{"compound": "KGaGeS4", "space_group": "I-4", "system": "on the lattice of KGaSnS4", "method": "r2SCAN meta-GGA", "remark": "without LO-TO splitting", "top optical phonon [cm⁻¹]": 368}